Simulation summary

Sm2ZnAl (space group #65) / HSE06 hybrid DFT / density of states within about 0.4 eV of the Fermi level: 0.936 states/eV per atom / spin polarisation near the Fermi level: 44.77 % / largest spin moment on one atom: 5.521 μB
Zn2Sn2AsBiSb2 (space group #5) / r²SCAN+D3(BJ)+SOC / density of states within about 0.4 eV of the Fermi level: 0.050 states/eV per atom / energy of mixing from Zn2Sn2AsSb3 and Zn2Sn2AsBi3 in the C2 structure: -1.380 meV/atom